TiO2:Gd,Ta (α-PbO2 type, 1 Gd_Ti + 1 Ta_Ti per 16 f.u.), stress-free, lowest-energy arrangement identified
functional: PBEsol
remark: the same calculation in r2SCAN+rVV10 missed its lab check; the rutile cell can't hold a distortion that may lower it; the α-PbO2-type cell is partly reconstructed; these methods wrongly put other TiO2 phases below rutile; the α-PbO2-type cell's phonons weren't tested
energy with the rutile phase taken as zero: -49.0 meV per formula unit

α-PbO2-type polymorph of TiO2 with 1 Pb-for-Ti and 2 F-for-O substitutions in 16 f.u., stress-free, lowest-energy arrangement identified
functional: PBEsol
remark: the same calculation in r2SCAN+rVV10 missed its lab check; the rutile cell can't hold a distortion that may lower it; the α-PbO2-type cell is partly reconstructed; these methods wrongly put other TiO2 phases below rutile; the α-PbO2-type cell's phonons weren't tested
energy with the rutile phase taken as zero: -25.7 meV per formula unit

anatase TiO2 with 1 S for O in 16 formula units, stress-free
functional: HSE06 on r2SCAN+rVV10 geometries
remark: the same calculation in r2SCAN+rVV10 missed its lab check; the rutile cell can't hold a distortion that may lower it; these methods wrongly put other TiO2 phases below rutile
energy with the rutile phase taken as zero: -78.9 meV per formula unit

TiO2:Lu,Ta (α-PbO2 type, 1 Lu_Ti + 1 Ta_Ti per 16 f.u.), stress-free, lowest-energy arrangement identified
functional: LDA
remark: the same calculation in r2SCAN+rVV10 missed its lab check; the rutile cell can't hold a distortion that may lower it; these methods wrongly put other TiO2 phases below rutile; the α-PbO2-type cell's phonons weren't tested
energy with the rutile phase taken as zero: -45.0 meV per formula unit

anatase TiO2 supercell of 16 formula units with 1 Bi substituting for Ti and 1 F for O, stress-free, lowest-energy arrangement identified
functional: HSE06 on r2SCAN+rVV10 geometries
remark: the same calculation in r2SCAN+rVV10 missed its lab check; the rutile cell can't hold a distortion that may lower it; these methods wrongly put other TiO2 phases below rutile
energy with the rutile phase taken as zero: -96.3 meV per formula unit

anatase TiO2:C (1 C_Ti per 16 f.u.), unstressed
functional: PBEsol
remark: the same calculation in r2SCAN+rVV10 missed its lab check; these methods wrongly put other TiO2 phases below rutile
energy with the rutile phase taken as zero: -33.1 meV per formula unit

anatase TiO2 co-doped with 1 Mg and 1 W on Ti sites per 16 formula units, stress-free, lowest-energy arrangement identified
functional: r2SCAN+rVV10
remark: this method missed its lab check; these methods wrongly put other TiO2 phases below rutile
energy with the rutile phase taken as zero: 29.2 meV per formula unit

anatase-phase TiO2 doped with 1 Ti-site and 1 interstitial Zn per 8-formula-unit cell, stress-free, lowest-energy arrangement identified
functional: LDA
remark: the same calculation in r2SCAN+rVV10 missed its lab check; functionals give different forms of the rutile cell; these methods wrongly put other TiO2 phases below rutile
energy with the rutile phase taken as zero: -20.4 meV per formula unit

α-PbO2-type TiO2 with 1 P for Ti and 1 N for O in 16 formula units, lowest arrangement found, stress-free
functional: r2SCAN+rVV10
remark: this method missed its lab check; the rutile cell is partly reconstructed; the rutile cell can't hold a distortion that may lower it; these methods wrongly put other TiO2 phases below rutile; the α-PbO2-type cell's phonons weren't tested
energy with the rutile phase taken as zero: 2.2 meV per formula unit